Calculated properties

crystal	space group	functional	result
W2Cr	I4/mmm	DFT (r2SCAN)	states at the Fermi level per eV per atom of its element (W 5d) 0.37; states at the Fermi level per eV per atom of its element (Cr 3d) 0.51
NiZnGa4	I4/mcm	DFT (r2SCAN)	states at the Fermi level per eV per atom of its element (Ni 3d) 0.32; states at the Fermi level per eV per atom of its element (Zn 3d) 0.018; states at the Fermi level per eV per atom of its element (Ga 4s) 0.081; states at the Fermi level per eV per atom of its element (Ga 4p) 0.27
La3Fe2Ge7	Cmmm	DFT (r2SCAN)	states at the Fermi level per eV per atom of its element (La 5d) 0.41; states at the Fermi level per eV per atom of its element (La 4f) 0.098; states at the Fermi level per eV per atom of its element (Fe 3d) 0.89; states at the Fermi level per eV per atom of its element (Ge 4s) 0.050; states at the Fermi level per eV per atom of its element (Ge 4p) 0.30
Zr5O2N5	C2/m	DFT (r2SCAN)	states at the Fermi level per eV per atom of its element (Zr 4d) 0.15; states at the Fermi level per eV per atom of its element (O 2p) 0.011; states at the Fermi level per eV per atom of its element (N 2p) 0.042
Hf6WSb2	P-62m	DFT (r2SCAN)	states at the Fermi level per eV per atom of its element (Hf 5d) 0.70; states at the Fermi level per eV per atom of its element (W 5d) 0.59; states at the Fermi level per eV per atom of its element (Sb 5s) 0.005; states at the Fermi level per eV per atom of its element (Sb 5p) 0.072
Eu3Au2	R-3	DFT (r2SCAN)	states at the Fermi level per eV per atom of its element (Eu 5d) 0.68; states at the Fermi level per eV per atom of its element (Eu 4f) 0.28; states at the Fermi level per eV per atom of its element (Au 5d) 0.041
Pt2Te3	R-3c	r²SCAN+rVV10	states at the Fermi level per eV per atom of its element (Pt 5d) 0.38; states at the Fermi level per eV per atom of its element (Te 5s) 0.050; states at the Fermi level per eV per atom of its element (Te 5p) 0.40
Ca2MgAg3	P-3m1	DFT (r2SCAN)	states at the Fermi level per eV per atom of its element (Ca 3d) 0.59; states at the Fermi level per eV per atom of its element (Ag 4d) 0.027
Zr3RhPd2Zn3	P-62m	DFT (r2SCAN)	states at the Fermi level per eV per atom of its element (Zr 4d) 1.12; states at the Fermi level per eV per atom of its element (Rh 4d) 0.39; states at the Fermi level per eV per atom of its element (Pd 4d) 0.15; states at the Fermi level per eV per atom of its element (Zn 3d) 0.011
SrPt3P	P4/nmm	DFT (r2SCAN)	states at the Fermi level per eV per atom of its element (Sr 4d) 0.11; states at the Fermi level per eV per atom of its element (Pt 5d) 0.42; states at the Fermi level per eV per atom of its element (P 3p) 0.53
Sr2Ni4ZnSb3	P-4m2	DFT (r2SCAN)	states at the Fermi level per eV per atom of its element (Sr 4d) 0.41; states at the Fermi level per eV per atom of its element (Ni 3d) 0.64; states at the Fermi level per eV per atom of its element (Zn 3d) 0.007; states at the Fermi level per eV per atom of its element (Sb 5s) 0.027; states at the Fermi level per eV per atom of its element (Sb 5p) 0.40
La12ZnAl3	P4/mmm	DFT (r2SCAN)	states at the Fermi level per eV per atom of its element (La 5d) 1.24; states at the Fermi level per eV per atom of its element (La 4f) 0.13; states at the Fermi level per eV per atom of its element (Zn 3d) 0.012; states at the Fermi level per eV per atom of its element (Al 3p) 0.59
TiGeAs	P4/nmm	DFT (r2SCAN)	states at the Fermi level per eV per atom of its element (Ti 3d) 0.61; states at the Fermi level per eV per atom of its element (Ge 4s) 0.021; states at the Fermi level per eV per atom of its element (Ge 4p) 0.15; states at the Fermi level per eV per atom of its element (As 4s) 0.008; states at the Fermi level per eV per atom of its element (As 4p) 0.22
Sc2Hf2Al	Cmcm	DFT (r2SCAN)	states at the Fermi level per eV per atom of its element (Sc 3d) 1.02; states at the Fermi level per eV per atom of its element (Hf 5d) 0.65; states at the Fermi level per eV per atom of its element (Al 3p) 0.20
Sr3Ni3Si7	Amm2	DFT (r2SCAN)	states at the Fermi level per eV per atom of its element (Sr 4d) 0.29; states at the Fermi level per eV per atom of its element (Ni 3d) 0.36; states at the Fermi level per eV per atom of its element (Si 3p) 0.27
ScAl3	P63/mmc	DFT (r2SCAN)	states at the Fermi level per eV per atom of its element (Sc 3d) 0.39; states at the Fermi level per eV per atom of its element (Al 3p) 0.13
Cr2C	P-31m	DFT (r2SCAN)	states at the Fermi level per eV per atom of its element (Cr 3d) 0.36; states at the Fermi level per eV per atom of its element (C 2p) 0.054
Ti2Ni-type Hf2Co	-	DFT (r2SCAN)	states at the Fermi level per eV per atom of its element (Hf 5d) 0.64; states at the Fermi level per eV per atom of its element (Co 3d) 0.66
Ag5ZnAl2	Pbam	DFT (r2SCAN)	states at the Fermi level per eV per atom of its element (Ag 4d) 0.039; states at the Fermi level per eV per atom of its element (Zn 3d) 0.005; states at the Fermi level per eV per atom of its element (Al 3p) 0.38
Sc2Mn3RhSi4	P-4m2	DFT (r2SCAN)	states at the Fermi level per eV per atom of its element (Sc 3d) 0.43; states at the Fermi level per eV per atom of its element (Mn 3d) 0.51; states at the Fermi level per eV per atom of its element (Rh 4d) 0.35; states at the Fermi level per eV per atom of its element (Si 3p) 0.11
CaUP2	R-3m	DFT (r2SCAN)	states at the Fermi level per eV per atom of its element (Ca 3d) 0.22; states at the Fermi level per eV per atom of its element (U 6d) 0.41; states at the Fermi level per eV per atom of its element (U 5f) 1.41; states at the Fermi level per eV per atom of its element (P 3p) 0.071
Mg4Pt5Cu	P4/mmm	DFT (r2SCAN)	states at the Fermi level per eV per atom of its element (Pt 5d) 0.20; states at the Fermi level per eV per atom of its element (Cu 3d) 0.21
CuIrS4	P21/c	DFT (r2SCAN)	states at the Fermi level per eV per atom of its element (Cu 3d) 0.12; states at the Fermi level per eV per atom of its element (Ir 5d) 0.26; states at the Fermi level per eV per atom of its element (S 3p) 0.17
Nb2IrPd	P4/mmm	DFT (r2SCAN)	states at the Fermi level per eV per atom of its element (Nb 4d) 1.05; states at the Fermi level per eV per atom of its element (Ir 5d) 0.40; states at the Fermi level per eV per atom of its element (Pd 4d) 0.21
ScNiIrZn	Pmmm	DFT (r2SCAN)	states at the Fermi level per eV per atom of its element (Sc 3d) 0.10; states at the Fermi level per eV per atom of its element (Ni 3d) 0.19; states at the Fermi level per eV per atom of its element (Ir 5d) 0.10; states at the Fermi level per eV per atom of its element (Zn 3d) 0.007
MgNbZnIn	Pmmm	DFT (r2SCAN)	states at the Fermi level per eV per atom of its element (Nb 4d) 0.92; states at the Fermi level per eV per atom of its element (Zn 3d) 0.009; states at the Fermi level per eV per atom of its element (In 5s) 0.003; states at the Fermi level per eV per atom of its element (In 5p) 0.16
CaSn5	Cmmm	DFT (r2SCAN)	states at the Fermi level per eV per atom of its element (Ca 3d) 0.35; states at the Fermi level per eV per atom of its element (Sn 5s) 0.059; states at the Fermi level per eV per atom of its element (Sn 5p) 0.41
Zr6GaBi2	P-62m	DFT (r2SCAN)	states at the Fermi level per eV per atom of its element (Zr 4d) 0.44; states at the Fermi level per eV per atom of its element (Ga 4s) 0.005; states at the Fermi level per eV per atom of its element (Ga 4p) 0.066; states at the Fermi level per eV per atom of its element (Bi 6s) 0.002; states at the Fermi level per eV per atom of its element (Bi 6p) 0.079
BaNbV2O8	C2/m	r²SCAN+U	states at the Fermi level per eV per atom of its element (Ba 5d) 0.018; states at the Fermi level per eV per atom of its element (Nb 4d) 0.52; states at the Fermi level per eV per atom of its element (V 3d) 0.47; states at the Fermi level per eV per atom of its element (O 2p) 0.036
VMnRu	I4mm	DFT (r2SCAN)	states at the Fermi level per eV per atom of its element (V 3d) 0.93; states at the Fermi level per eV per atom of its element (Mn 3d) 0.51; states at the Fermi level per eV per atom of its element (Ru 4d) 0.92
Nb2V3W6	C2/m	DFT (r2SCAN)	states at the Fermi level per eV per atom of its element (Nb 4d) 0.53; states at the Fermi level per eV per atom of its element (V 3d) 0.75; states at the Fermi level per eV per atom of its element (W 5d) 0.32
HfNb3V8	P3m1	DFT (r2SCAN)	states at the Fermi level per eV per atom of its element (Hf 5d) 1.03; states at the Fermi level per eV per atom of its element (Nb 4d) 0.75; states at the Fermi level per eV per atom of its element (V 3d) 1.14